DFT results

According to HSE06@PBE, aluminum tantalate (P2/c, #13) has a calculated band gap of 5.45 eV.